Compound  Case  Method  Remark  Result
β-Si3N4(0001) with surface densities of 6.0 nm⁻² for NH2 and 6.0 nm⁻² for NH  band of the antisymmetric Si-N stretch of NH2 bonded to two Si (one mode per cell) at the reacting site after the step N-H* + MoF6 → N-MoF5* + HF, A_cell = 1.5 nm²  rev-vdW-DF2  not checked against measurements; other bonds also changed, which the equation doesn't show; the product may have lower forms; less sure, as it couples to atoms that were held  absolute IR intensity A per cell (E-field perpendicular to the surface) 2.5 km/mol
α-cristobalite SiO2(101) with 4.9 single silanols per nm²  band of the rock of CH2 bonded to C and N (mixed with the C-C stretch of CH2 bonded to C and N; the 3rd highest in wavenumber of 4 such; one mode per cell) at the reacting site after the step O-H* + SiMe3(NC4H8) → O-SiMe2(NC4H8)* + CH4, 1.6 nm² cell  rev-vdW-DF2  not checked against measurements; the product may have lower forms  absolute IR intensity A per cell (E-field perpendicular to the surface) 4.9 km/mol
Mo(110) with no preadsorbed species  band of the Si-C stretch of CH3 bonded to Si (one mode per cell) at the reacting site after the step SiMe3(NMe2) → SiMe3* + NMe2*, A_cell = 1.1 nm²  rev-vdW-DF2  not checked against measurements; the product may have lower forms  absolute IR intensity A per cell (E-field perpendicular to the surface) 2.1 km/mol
hydroxylated α-Al2O3(0001) with a bridging OH density of 15.3 nm⁻²  band of the antisymmetric C-H stretch of CH2 bonded to C and Zn (mixed with the antisymmetric C-H stretch of CH3 bonded to C; one mode per cell) at the reacting site after the step O-SiMe3* + ZnEt2 → O-ZnEt* + SiMe3Et (earlier: SiMe3(NMe2) binds at O-H and loses NMe2 as HNMe2), A_cell = 1.4 nm²  r²SCAN+rVV10  not checked against measurements; the product may have lower forms  absolute IR intensity A per cell (E-field perpendicular to the surface) 0.3 km/mol
Si(110) covered with hydrogen except at the reacting site  band of the Si-H stretch of SiH bonded to three Si (one mode per cell) beside the reacting site before the step SnH4(g) → SnH3* + H* (at two bonded surface atoms (bare Si and bare Si)), A_cell = 1.3 nm²  rev-vdW-DF2  not checked against measurements  absolute IR intensity A per cell (E-field perpendicular to the surface) 9.8 km/mol
Al(111) with no preadsorbed species  band of the antisymmetric C-H stretch of CH3 bonded to N (the higher in wavenumber of 2 such; 10 modes per cell) at the reacting site after the step Hf(NMe2)4 → Hf(NMe2)3* + NMe2*, A_cell = 1.1 nm²  r²SCAN+rVV10  not checked against measurements; the product may have lower forms  absolute IR intensity A per cell (E-field perpendicular to the surface) 46 km/mol
pristine Ge(001)(2×1)  band of the Ge-Si stretch of SiH bonded to two Cl and Ge (one mode per cell) at the reacting site after the step SiH2Cl2(g) → SiHCl2* + H* (at the two atoms of one dimer (bare Ge and bare Ge)), A_cell = 2.6 nm²  GGA-PBEsol  not checked against measurements; the product may have lower forms; rough, from few k-points  infrared band strength per cell, summed over the two in-plane axes 0.9 km/mol
ZnS(110) (B3 structure) with a partially dissociated H2S layer (1:1 with surface Zn, one-third present as SH + H)  band of the rock of SH2 bonded to Zn (mixed with the wag of SH2 bonded to Zn; 3 modes per cell) at the reacting site before the step S-H* + MoO2Cl2 → S-MoO2Cl* + HCl, A_cell = 1.2 nm²  GGA-PBEsol  not checked against measurements  absolute IR intensity A per cell (E-field perpendicular to the surface) 2.9 km/mol
hydroxylated (-111) surface of monoclinic HfO2 with 2.3 terminal OH/nm² and 2.3 bridging OH/nm²  band of the umbrella of CH3 bonded to C (one mode per cell) at the reacting site after the step O-H* + Si(nPr)Cl3 → O-Si(nPr)Cl2* + HCl, A_cell = 1.3 nm²  GGA-PBEsol  not checked against measurements; the product may have lower forms  absolute IR intensity A per cell (E-field perpendicular to the surface) 2.0 km/mol
(OH + H)/AlN(10-10) at full coverage (one OH atop each surface Al, one H atop each surface N)  band of the Al-O stretch of OH bonded to Al and Hf (one mode per cell) at the reacting site after the step O-H* + HfCl4 → O-HfCl3* + HCl, A_cell = 0.9 nm²  HSE06-D3(BJ)  not checked against measurements; this method's intensities are noisy here, and weak ones by twofold or more; the product may have lower forms  absolute IR intensity A per cell (E-field perpendicular to the surface) 65 km/mol
OH-terminated amorphous InGaZnO4 (6.9 OH nm⁻²)  band of the bend of OH bonded to Sn (one mode per cell) at the reacting site after the step O-SnMe3* + H2O → O-SnMe2(OH)* + CH4 (earlier: SnMe4 binds at O-H and loses Me as CH4), A_cell = 1.2 nm²  rev-vdW-DF2  not checked against measurements; one small patch, and a learned potential made the glass; the product may have lower forms  absolute IR intensity A per cell (E-field perpendicular to the surface) 1.2 km/mol
bare Ru(0001)  band of the rock of CH3 bonded to O (2 modes per cell) at the reacting site before the step OMe* → H2C=O* + H* (earlier: OMe is adsorbed alone), 1.0 nm² cell  r²SCAN+rVV10  not checked against measurements  absolute IR intensity A per cell (E-field perpendicular to the surface) 0.0 km/mol
4H-SiC(0001) with 1 ML of OH atop the surface Si atoms  band of the Si-O stretch of OH bonded to Si (the lower in wavenumber of 2 such; 11 modes per cell), A_cell = 1.0 nm²  GGA-PBEsol  not checked against measurements; an idealized termination; rough, from few k-points  infrared band strength per cell, summed over the two in-plane axes 290 km/mol